Calculated properties

| compound | space group | system | method | remark | result |
|---|---|---|---|---|---|
| AlHfS | P4/nmm | keeping the HfGaS lattice | r2SCAN-L | - | electronic density of states near the Fermi level (within about 0.2 eV) 0.329 states/eV per atom |
| Mo₄RuNb₃ | P4/mmm | - | optB86b-vdW | - | electronic density of states near the Fermi level (within about 0.2 eV) 0.980 states/eV per atom |
| HfPtPdZn | I-4m2 | - | HISS | - | electronic density of states near the Fermi level (within about 0.2 eV) 0.153 states/eV per atom; ⟨vF⟩ 3.480 10⁵ m/s |
| D022 Ni₃Nb | - | uniaxial [110] strain of -0.5% | LDA | - | electronic density of states near the Fermi level (within about 0.2 eV) 0.405 states/eV per atom; ⟨vF⟩ 4.154 10⁵ m/s; strain energy Es 0.275 meV per atom; uniaxial stress σ (positive in tension) -1.531 GPa |
| Au₅Y | F4̄3m | - | PBEsol+SOC | - | electronic density of states near the Fermi level (within about 0.2 eV) 0.493 states/eV per atom |
| CuCa₃Sr | Pm3̄m | - | BEEF-vdW | doubtful | electronic density of states near the Fermi level (within about 0.2 eV) 1.182 states/eV per atom |
| Au₂Mg₂Ba | I4/mmm | - | r²SCAN | - | electronic density of states near the Fermi level (within about 0.2 eV) 0.441 states/eV per atom |
| AlCuAg | Ama2 | - | GGA-PBEsol | - | electronic density of states near the Fermi level (within about 0.2 eV) 0.264 states/eV per atom; G_Hill 41.20 GPa; Hill Young's modulus EH 111.5 GPa; direction-averaged Drude plasma frequency 7.282 eV; direction-averaged ρλ 9.919 10⁻¹⁶ Ω m²; νH 0.354 |
| Ga₃NiSc₂ | P3m1 | - | GGA-PBEsol | - | electronic density of states near the Fermi level (within about 0.2 eV) 0.611 states/eV per atom; G_Hill 52.79 GPa; Hill Young's modulus EH 134.0 GPa; elastic stiffness coefficient c11 185.4 GPa; elastic stiffness coefficient c12 83.23 GPa; elastic stiffness coefficient c13 67.56 GPa |
| SnGe2C | R3m | - | vdW-DF-cx | - | electronic density of states near the Fermi level (within about 0.2 eV) 0.088 states/eV per atom |
| Hf4AlC2As | P-6m2 | on the lattice of Hf4SnC2As | rSCAN | - | electronic density of states near the Fermi level (within about 0.2 eV) 0.392 states/eV per atom |
| η-Sn₄Au | Ccce | - | TM | - | electronic density of states near the Fermi level (within about 0.2 eV) 0.440 states/eV per atom |